First-principles data

According to HSE06+D3(BJ), Hf2Ti2SnS10 (space group C2/m, No. 12) (biaxial ε∥ = +2.4%, (100) plane) has a calculated minimum direct band gap of 1.570 eV.
According to MACE-MPA-0+D3(BJ) (machine-learned potential), SnH3BCl5NSi (space group P21/m, No. 11) has a bulk modulus K of 9 GPa.
At the r2SCAN level, HfSiO4 (space group I41/amd) (-1.5% uniaxial strain along [110]) shows a mean transverse normal strain of 0.547 %.
According to PET-OMat-S (machine-learned potential), Zr5Mn3 (space group P4/mmm, No. 123) has a frequency of the lowest Γ-point optical mode (negative values denote imaginary frequencies) of 25.15 cm^-1.
According to HSE06, LiSeAsS (space group Cm, No. 8) (biaxial ε∥ = +0.5%, (100) plane) has a V/N of 21 Å³/atom.
According to mBEEF, Mg6MnAs2 (space group P3, No. 143) (remark: doubtful: it includes the strain energy of another functional's geometry) has an energy difference ΔE with respect to the P-62m arrangement having 50% dissimilar-atom pairs of 31.90 meV per atom.
At the revPBE0 level, Cu2HgZrS2Te2 (space group C2, No. 5) (under uniaxial strain of -0.75% in the [001] direction) shows a calculated minimum direct band gap of 1.819 eV.
According to r2SCAN, Ti3Al7 (space group C2/m, No. 12) has a V/N of 16 Å³/atom.
At the PBEsol level, Y4CoPtPd (space group P2/m, No. 10) shows a frequency of the lowest Γ-point optical mode (negative values denote imaginary frequencies) of 55.81 cm^-1.
According to r2SCAN, Sn2Zn3Te2O3 (space group P1, No. 1) has a harmonic mean of the directional hole effective masses of 0.344 mₑ.
According to HSE06, MgHgZn2Te4 (space group Amm2, No. 38) (biaxial ε∥ = +2%, (010) plane) has a lattice parameter a of 4.554 Å, a b of 8.769 Å, a c of 13.00 Å, a mass per unit volume of 5.539 g/cm^3, an average distance from each atom to its closest neighbor of 2.728 Å and a minimum distance from Mg to its nearest neighbors of 2.803 Å.
According to PBEsol, Na2BrI (space group R-3m) has a bulk modulus K of 20 GPa.
At the r2SCAN level, FeMn4Ni4 (space group I4/mmm, No. 139) (remark: not the ground state; doubtful) shows a density of states N(E) averaged over approximately EF ± 0.2 eV of 1.188 states/eV per atom.
At the r2SCAN level, stannite Cu2CdGeTe4 (shear strain of +3% between the [110] and [001] directions) shows an average distance from each atom to its closest neighbor of 2.607 Å, a minimum distance from Cd to its nearest neighbors of 2.836 Å and a d_max from Cd to its first coordination shell of 2.846 Å.
At the HSE06 level, Sc2Fe4SiGeC2 (space group Amm2, No. 38) shows a V/N of 12 Å³/atom.
According to HSE06, Ca2RuO4 (dicalcium ruthenate) (space group Cmce, No. 64) (at p = 16 GPa) has a net magnetization of 0.3 μ_B/atom.